Calculated properties

the transition state of the gas-phase ligand exchange Ir(C2H4)2Cp + AlCl3 → Ir(C2H4)2Cl + AlCpCl2, singlet path, step 1 of 2; ωB97X-D3(BJ); r(Al–C) for the bond made in the reaction 2.02 Å; Mayer bond order of the new Al–C bond made by the reaction 0.76
reaction (CH3)2NNH2* → N(CH3)2* + NH2* on Ru(0001) precovered with 1.9 (EtCp) per nm², 1.59 nm² cell; rev-vdW-DF2; d(N–N) at the saddle point for the bond being cleaved 1.86 Å; imaginary frequency of the transition state (magnitude, rigid slab) 393 1/cm; q_ads(TS), net Bader charge -0.14 e; ZPE correction to the forward barrier -0.09 eV
lanthanum diiodide in I4/mmm, r2SCAN structure; r2SCAN + Boltzmann transport with a constant mean free path (remark: this method missed its lab check; without dispersion, so weakly bound layers or chains may lie too far apart; the mean Hall coefficient's sign depends on the scattering that is assumed; so anisotropic that a polycrystal's value can lie far from the mean; numerically unsure, as it hardly conducts in one direction); 295 K ordinary Hall coeff. (low field, B along a, − for electrons, + for holes) 4.23 ×10⁻¹⁰ m³/C; ordinary Hall resistivity per unit field ρH/B at 295 K for weak B along c (negative for electron-like conduction) 6.25 ×10⁻¹⁰ m³/C; direction-averaged initial slope dρ_H/dB of the ordinary Hall resistivity at 295 K (negative if electron-like) 4.90 ×10⁻¹⁰ m³/C
gas-phase reaction Te(NEtMe)2 → Te(NEtMe) + NEtMe; a collision-limit estimate on PBE0-D3(BJ) (remark: not checked against measurements); upper-limit estimate of log10(k∞ / s⁻¹) at T = 200 °C 2.9; upper-limit estimate of log10(k∞ / s⁻¹) at T = 300 °C 6.0; upper-limit estimate of log10(k∞ / s⁻¹) at T = 400 °C 8.2
gaseous Pt(CO)2(NH3), name: amminedicarbonylplatinum; ωB97X-D3(BJ); E_ZPE 1.469 eV
hydroxylated (101) surface of α-cristobalite SiO2 with 4.9 single silanol groups nm⁻², etch step (*CH2)(*O)2SiF + H(g) → (*O)2SiF• + *CH3 (H• breaking the Si-C back bond, from the C side; CH2 in place of one of the site's O neighbours), 1.63 nm² cell; HSE06-D3(BJ)//r2SCAN+rVV10 (remark: not checked against measurements); adsorption energy before reaction (negative if bound) -0.02 eV
reaction Co(Me-amd)2(g) + 2 SiH3N(CH3)2(g) → CoSi2(s) + HMe-amd(g) + CH3NCNCH3(g) + 2 HN(CH3)2(g) + 1/2 C2H4(g) + 2 H2(g), HMe-amd: N,N'-dimethylacetamidine, Me-amd: N,N'-dimethylacetamidinate; r2SCAN+rVV10//rev-vdW-DF2 (remark: this method missed its lab check, putting depositions too far uphill); ΔEel for the reaction -0.50 eV; reaction free energy at 200 °C with each gas at 1 bar -2.53 eV; reaction free energy at 300 °C with each gas at 1 bar -2.95 eV; reaction free energy at 400 °C with each gas at 1 bar -3.37 eV
the gas-phase dissociation CFBr2I → CFBrI + Br; B2GP-PLYP-D3(BJ)//ωB97X-D3(BJ) (remark: not checked against measurements); bond dissociation energy D_0 2.44 eV
InGaZnO4 (amorphous, low density, 5.24 g/cm³), O atom (bonded to 2 In and 1 Zn; 3.64 Å from the defect) at an O vacancy (charge 0; the missing O was bonded to 1 In and 2 Zn; nearest metals Zn at 1.6 Å, In at 1.8 Å, Zn at 2.1 Å, Zn at 3.8 Å and In at 4.0 Å); LAK on r2SCAN geometries (remark: such values missed their lab check; a learned potential made the glass); C_Q (e²qQ/h) of ¹⁷O 2.07 MHz
the reaction Mo(NH)I* → MoNI* + H* on Mo/N-terminated β-Mo2N(001); optB88-vdW//rev-vdW-DF2 (remark: the same calculation in rev-vdW-DF2 missed its lab check; the program warned about an electronic state); barrier height from the adsorbed reactant to the transition state 1.09 eV
clean GaAs(001)-(2×4)β2, reaction PH3(g) → PH2* + H* (dissociative adsorption; PH2 goes to the Ga atom and H to the As atom) at a threefold atom at the trench's edge and the dimer atom that it bears (bare Ga and bare As), 2.55 nm² cell; r2SCAN+rVV10 (remark: not checked against measurements); adsorption energy before reaction (negative if bound) -0.83 eV; reaction energy relative to the separated reactants -0.77 eV
wurtzite Al0.67Sc0.33N with Y on 8.33% of the cation sites, (0001) film at 0% biaxial strain, one quasi-random Al28Sc16Y4N48 cell; DFT (LDA) (remark: the same calculation in r2SCAN+rVV10 missed its lab check); thickness-extensional coupling factor squared, k_t² 27.2 %
m-HfO2 (100) slab in vacuum (P21/c, 6 cation layers), with 1 × (O replaced by 2 F) on each face per 27 Å² cell; one-shot HSE06 on r2SCAN+rVV10 orbitals and geometries (remark: this method missed its lab check; the k-mesh can miss a band edge); ionisation energy I from bulk Ev (mean of top and bottom faces) 9.84 eV
RP-type layered perovskite Sr2TiO4, (001) film at +1% biaxial strain, space group I4/mmm, the ideal Ruddlesden-Popper cell's axes a ≤ b; DFT (PBEsol) (remark: not checked against measurements); unit-cell dimension a 3.911 Å; lattice parameter b 3.911 Å; c 12.416 Å; V per formula unit 94.95 Å3; average cation–anion–cation bond angle between linked octahedra 180.0 °
amorphous In-Zn oxide (In:Zn = 1:2), Zn atom (bonded to 4 O at 1.96 to 1.99 Å) (the higher in coupling of 2 such), defect-free, quenched sample 1; r2SCAN with semicore states (remark: such values missed their lab check; a learned potential made the glass); ⁶⁷Zn C_Q 18.4 MHz
4H-silicon carbide, interstitial silver, net spin 1 μB at charge 0 and 0 μB at charge -1, in a metastable form at charge -1; DD-r2SCAN (remark: one charge is never the lowest (negative U); such values missed their lab check); emission FWHM at 0 K for hole capture in charge state -1 0.39 eV
rutile TiO2 with 3 Sc substituting for Ti and 1 Sc interstitial per 12 formula units, lowest arrangement found, stress-free, space group P1, the ideal rutile cell's axes a ≤ b; DFT (LDA) (remark: the same calculation in r2SCAN+rVV10 missed its lab check; the rutile cell can't hold a distortion that may lower it; undoped rutile TiO2 comes out much too soft); soft-mode wavenumber along a 84 1/cm; soft phonon frequency for polarization along b 60 1/cm; wavenumber of the soft transverse optical phonon polarised along c 100 1/cm; proportion of the ionic dielectric response along a arising from the soft phonon 0.16; soft-mode fraction of the ionic dielectric constant along b 0.12; Δε_soft/ε_ion along c 0.12
bare (111)-oriented iridium surface, N atom (in NH2; bonded to 2 H, and to 2 Ir of the surface) of the adsorbed product of the step NH3 → NH2* + H* (NH3 dissociates at a bond to H), coverage 0.98 per nm²; r2SCAN ΔSCF on r2SCAN+rVV10 geometries (remark: not checked against measurements; the product may have lower forms); EB(N 1s) + Φ(adsorbate-free surface) − EB(N 1s of N bonded to 3 H in gas-phase NH3) -1.57 eV; initial-state contribution to ΔCEBE(N 1s) w.r.t. N bonded to 3 H in an isolated NH3 molecule, with the work function φ of the adsorbate-free slab added 3.26 eV; final-state (FS) term of the N 1s CLS (ref. N bound to 3 H in NH3 gas, adsorbate-free surface WF added) -4.83 eV
monoclinic (P21/c) Hf0.5Zr0.5O2 with Y on 12.5% of the cation sites and compensating vacancies on 3.12% of the O sites, stress-free, one quasi-random Hf14Zr14Y4O62 cell; r2SCAN+rVV10; mean Born charge of yttrium 3.93 e; mean Born charge of hafnium 5.11 e; mean Born charge of zirconium 5.18 e; mean Born charge of oxygen -2.58 e
gas-phase dissociation Si(nPr)(OMe)⁺ → Si(nPr)⁺ + OCH3; ωB97M-V//ωB97X-D3(BJ) (remark: not checked against measurements); dissociation energy at 0 K 3.50 eV
La5B2N6 in C2/m, r2SCAN structure, axes b < c < a; HSE06 + Boltzmann transport with a constant mean free path (remark: not checked against measurements); Δρ⊥/ρ0 (orbital, averaged over three axes, Bλ = 100 T·nm) 0.40 %; Δρ⊥/ρ0 (orbital, averaged over three axes, Bλ = 1000 T·nm) 31 %; three-axis-averaged longitudinal orbital magnetoresistance at Bλ = 100 T·nm 0.053 %; three-axis-averaged longitudinal orbital magnetoresistance at Bλ = 1000 T·nm 3.4 %
gas-phase reaction [GaMe2(NH2)]2 → 2 GaMe2(NH2); a collision-limit estimate on ωB97M(2)//PBE0-D3(BJ) (remark: not checked against measurements); upper-limit estimate of log10(k∞ / s⁻¹) at T = 200 °C 0.2; upper-limit estimate of log10(k∞ / s⁻¹) at T = 300 °C 3.7; upper-limit estimate of log10(k∞ / s⁻¹) at T = 400 °C 6.2
hydrogen interstitial (H_i) in a-In-Ga-Zn-O with In:Ga:Zn = 10:1:1; HISS + transition-state theory with r2SCAN prefactors (remark: a learned potential made the glass; the activation energy is too high, to judge by measurements); standard deviation among samples of the activation energy of the defect diffusivity D, charge +1, 100 to 400 °C 0.20 eV
isolated Ti atom on free-standing monolayer 1H-MoS2 with one Nb-for-Mo substitution; rev-vdW-DF2 on r2SCAN+rVV10 geometries (remark: not checked against measurements; assumes that the spin changes freely); permeation barrier across the sheet, referenced to the landing site 3.05 eV